Computed values

With vdW-DF2, we obtain for monoclinic Ca6Se3O2 (C2/m, monoclinic) (+1% biaxial strain in the (001) plane) a V/N of 24.3 Å³/atom.
Calculations on Na2PbBr4 (Cmmm) with TASK (remark: doubtful) yield an electron effective mass of 0.76 m_e.
With DFT-PBEsol, we obtain for B11 TiCu (+3% biaxial strain in the (110) plane, other dimensions held) an electronic density of states near the Fermi level (within about 0.2 eV) of 0.636 states/eV per atom, a Fermi-surface average of vF of 3.744 10⁵ m/s, an E(ε) − E(0) of 24.94 meV/atom and an average in-plane stress (tensile positive) of 8.923 GPa.
With DFT-HSE06, we obtain for tetragonal ZnTl2SnAs4 (I-42m, tetragonal) a V/N of 27.8 Å³/atom.
With DFT-HSE06, we obtain for orthorhombic Zr2Ti2Pd3PtSi4 (Fmm2, orthorhombic) a V/N of 17.6 Å³/atom.
Calculations on rhombohedral InAl3BAs5 (R3m, rhombohedral) with r2SCAN+SOC (remark: doubtful: it includes the strain energy of another functional's geometry) yield an enthalpy of formation of -0.30 eV atom⁻¹.
With DFT-r2SCAN, we obtain for Mn2CSb (P63/mmc) (on the lattice of Nb2CSb) a magnetization M of 1.76 μB/atom.
Calculations on rhombohedral Zr3N2 (R-3c, rhombohedral) with r2SCAN+D3(BJ) yield a theoretical band gap of 0.00 eV.